{"compound": "orthorhombic AlCuSTe", "space_group": "I212121, No. 24", "method": "OFR2", "V/N [A^3/atom]": 22.2}
{"compound": "Ag4Al3", "space_group": "Immm", "system": "+1% biaxial strain in the (001) plane", "method": "BEEF-vdW", "V/N [A^3/atom]": 17.5}